Computed values

Task: estimate the r2SCAN+U result for BaEuZnTe3 (Cmcm).
Answer: mean Eu spin magnetic moment including the spin polarization it induces 6.96 Bohr magnetons

Task: estimate the r2SCAN result for Y6Au5Ga (Immm).
Answer: average Bader charge of Y 1.71 e, average Bader charge of Au -1.78 e and average Bader charge of Ga -1.35 e

Q: What does r2SCAN+U give for NaFe(PO4)F (Pbcn)?
A: The c-axis electron effective mass is 34 m₀.

Q: What does r2SCAN+rVV10 give for Rb4FeSe4 (P42/nmc)?
A: The μ_Fe is 3.20 Bohr magnetons and the μ_Se is 0.05 Bohr magnetons.

Task: estimate the r2SCAN+SOC result for TlPaCl6 (R-3).
Answer: energy separation of the spin-split valence bands 0.00 meV, α (VB spin splitting) 0.00 eV Å, CB spin splitting 0.00 meV and CB spin-splitting coefficient α 0.00 eV Å

Task: estimate the r2SCAN result for Zr6RhGa2 (P-62m).
Answer: Zr 4d contribution to N(EF) in states per eV per Zr atom 1.25, Rh 4d contribution to N(EF) in states per eV per Rh atom 0.37, Ga 4s contribution to N(EF) in states per eV per Ga atom 0.021 and Ga 4p contribution to N(EF) in states per eV per Ga atom 0.34

Q: What does r2SCAN give for Rb4La3PuO8 (R-3m)?
A: The μ_Pu is 4.41 Bohr magnetons.

Q: What does r2SCAN give for Mg4IrPd2 (R-3m)?
A: The bare plasma frequency ωpl is 4.80 eV, the root-mean-square Fermi velocity is 6.99 ×10⁵ m/s, the bulk resistivity × electron mean free path is 16.3 ×10⁻¹⁶ Ω m², the minimum plasma frequency is 4.65 eV, the maximum plasma energy ħω_p is 5.07 eV and the resistivity–mean free path product along the best axis is 14.7 ×10⁻¹⁶ Ω m².